Formula; Space group; System; Functional; Remark; Result
YFeGe2; R-3m; neutral Ge-on-Fe antisite defect, periodic cell with 32 atoms; r²SCAN+rVV10; not the ground state; "mean density of states in a window of roughly ±0.4 eV centred on EF 0.497 states/eV per atom; spin polarisation near the Fermi level -38.42 %; net spin magnetization integrated over the cell 11.4 μB; max. atomic spin moment ms 2.326 μB"
ordered W0.25Mo0.75Se0.75Te1.25; P1; Br-for-Te substitution (site 2 of 5), substitution level 1/10; hybrid DFT (HSE06); doubtful: it includes the strain energy of another functional's geometry; ΔE_sub 0.88 eV
NbV2; P63/mmc; -; hybrid DFT (HSE06); -; formation energy from the elements -0.10 eV/atom
Ba2TbSbO6; Fm-3m; (110) surface plane, 8.9 Å slab; MACE-MPA-0 (machine-learned potential); -; surface energy σ 1.37 J/m2